Computed values

We ran r²SCAN+rVV10 on MgGa3As3Te [R3m] and found that its net spin moment is 0.00 Bohr magnetons per atom.
We ran r2SCAN meta-GGA on monoclinic Co5Ga4Ge [No. 12] and found that its calculated density is 9.17 g/cm3, its energy above the convex hull of competing phases is 29 meV/atom, its cohesive energy per atom is 4.03 eV atom⁻¹ and its electronic density of states at the Fermi level N(E_F) is 0.26 per eV per atom.
When Pr7O8Te2 [I4mm] is calculated with r²SCAN+rVV10, the exfoliation energy is 47.6 meV/Å^2 and the exfoliation energy without dispersion correction is 38.3 meV/Å^2.
We ran r²SCAN+rVV10 on monoclinic HfNb3Se2 [No. 12] and found that its calculated density is 8.87 g/cm3, its energy above the convex hull of competing phases is 38 meV/atom, its cohesive energy per atom is 6.14 eV atom⁻¹ and its electronic density of states at the Fermi level N(E_F) is 0.51 per eV per atom.
When a monoclinic CsTaP2(010) slab [No. 15] is calculated with r2SCAN meta-GGA, the surface energy per unit area is 0.10 J/m2.
When rhombohedral SnGeSi6 [No. 160] is calculated with the study of doping limits (r²SCAN, against HSE06's band edges), the n-type doping limit below the conduction band minimum is -1.15 eV.
We ran r2SCAN meta-GGA on orthorhombic MgTa2O4 [No. 58] and found that its E_form is -2.72 eV atom⁻¹.
When monoclinic MgAl15Hf7O36(PO4) [No. 6] is calculated with r²SCAN0, the E_form is -3.38 eV atom⁻¹.
We ran r²SCAN+rVV10 on a hexagonal ArHgXe34(21-30) slab [No. 187] and found that its surface energy per unit area is 0.07 J/m2.
When monoclinic Zn4GeS6 [No. 9] is calculated with HSE06 hybrid DFT, the net spin moment is 0.00 Bohr magnetons per atom.
We ran RPA, on RPBE's structures on an orthorhombic MgHf2ZnAl8(001) slab [No. 47] (sites: 1) and found that its ΔE_H* (RPA) is 0.02 eV, its ΔE_N* (RPA) is -1.29 eV and its E_ads(H) − E_ads(N) (RPA) is 1.31 eV.
When mcconnellite (copper(I) chromite) is calculated with r2SCAN meta-GGA, the calculated density is 5.66 g/cm3, the energy above the convex hull of competing phases is -47 meV/atom and the cohesive energy per atom is 5.03 eV atom⁻¹.
We ran r2SCAN meta-GGA on a (001) slab of orthorhombic Cs2CrO4 (caesium chromate) [No. 62] (spin-unpolarized) and found that its valence band maximum below the vacuum level is 5.36 eV.
When trigonal AlSi29C29N [No. 157] is calculated with the study of doping limits (r²SCAN, against HSE06's band edges), the p-type doping limit above the VBM is 0.87 eV, the n-type doping limit below the conduction band minimum is 1.17 eV and the min(n-type doping limit below CBM, p-type doping limit above VBM) is 0.87 eV.
We ran r2SCAN meta-GGA on monoclinic Bi16NiTi15O56 [No. 5] and found that its net spin moment is 0.00 Bohr magnetons per atom.
We ran r2SCAN meta-GGA on a hexagonal NiCu2Sn3(21-30) slab [No. 194] (slab: large) and found that its r²SCAN adsorption energy of H is -0.38 eV, its r²SCAN adsorption energy of S is -1.12 eV and its difference in adsorption energies (H minus S) at the r²SCAN level is 0.74 eV.
When tetragonal Li6MgTe4 [No. 137] is calculated with r2SCAN meta-GGA, the energy separation between the CBM and the opposite-spin conduction band edge is 0.00 eV, the interband spacing to the next-higher band at the electron band edge is 0.01 eV, the minimum energy spacing between the highest and second-highest valence bands near the band edge is 0.00 eV, the smallest principal effective mass of holes is 0.97 m_e, the maximum eigenvalue of the hole effective-mass tensor is 1.05 m_e and the magnitude of the exchange splitting of the valence band edge is 0.00 eV.
We ran r2SCAN meta-GGA on hexagonal Mo2PtN [No. 194] and found that its E_form is -0.30 eV atom⁻¹.
When cubic Sr4TiN4 [No. 215] is calculated with HSEsol, the calculated smallest valence-to-conduction band separation at the same k-point is 2.43 eV, the calculated energy gap including spin-orbit interaction is 2.20 eV, the calculated density is 4.87 g/cm3 and the energy above the convex hull of competing phases is 342 meV/atom.
We ran r2SCAN meta-GGA on Ac3GeS2 [Immm] and found that its calculated density is 7.33 g/cm3, its energy above the convex hull of competing phases is -10 meV/atom, its cohesive energy per atom is 5.31 eV atom⁻¹ and its electronic density of states at the Fermi level N(E_F) is 0.30 per eV per atom.
We ran r²SCAN+U+rVV10 on orthorhombic Cu6GaO8 [No. 71] (remark: the magnetic order is undecided) and found that its largest atom-resolved magnetic moment is 0.63 Bohr magnetons, its spontaneous magnetization is 0.06 T and its lowest energy among non-FM spin configurations, referenced to FM is -41 meV per magnetic atom.
We ran r²SCAN+rVV10 on a neutral vanadium-site vacancy (v_V) in monoclinic Ta2VSe2S4 [No. 8] and found that its change in total cell magnetization due to one vacancy is 1 Bohr magnetons.
We ran r2SCAN meta-GGA on a tetragonal LiAgF4(100) slab [No. 140] and found that its surface energy per unit area is 0.20 J/m2.
We ran a learned potential, on a structure that the potential relaxed and DFT didn't on trigonal KBaNiSbO6 [No. 156] and found that its MLIP-relaxed volume (no DFT relaxation) is 14.63 A^3/atom, its MLFF formation energy E_form of the MLFF-optimised structure without DFT re-optimisation is -1.818 eV atom⁻¹ and its MLP-predicted formation energy with respect to competing phases for a structure relaxed by the MLP only, without DFT is 98 meV/atom.
When orthorhombic Li5ScS4 [No. 59] (start: r²SCAN) is calculated with G0W0 from r²SCAN, the minimum direct G0W0 band gap (r2SCAN starting point) is 5.62 eV and the offset of the smallest direct gap above the band gap in G0W0 starting from r2SCAN is 0.21 eV.
We ran r2SCAN meta-GGA on a hexagonal GeSi7C8(21-30) slab [No. 186] (remark: may be polar) and found that its surface energy per unit area is 3.05 J/m2.
When cubic hafnium molybdate [No. 198] is calculated with HSE06 hybrid DFT, the calculated smallest valence-to-conduction band separation at the same k-point is 5.09 eV.
When triclinic Bi11CmO12(SO3)6 [No. 1] is calculated with HSE06 hybrid DFT, the calculated smallest valence-to-conduction band separation at the same k-point is 3.55 eV.
We ran r²SCAN+rVV10 on tetragonal Ba2Nd2Cd2H [No. 115] and found that its area fraction of {001} facets in the Wulff shape is 44 %.
When Na2BaCuGaSi3 [Pmn21] is calculated with r2SCAN meta-GGA, the E_form is -0.26 eV atom⁻¹.
When GdTiTaO6 [Pna21] is calculated with r2SCAN meta-GGA (remark: the magnetic order is undecided), the largest atom-resolved magnetic moment is 6.88 Bohr magnetons, the spontaneous magnetization is 0.00 T and the lowest energy among non-FM spin configurations, referenced to FM is -1 meV per magnetic atom.
When tetragonal Ti3Ge [No. 82] is calculated with r2SCAN meta-GGA, the shear modulus is 64 GPa and the Young's modulus (Y) is 165 GPa.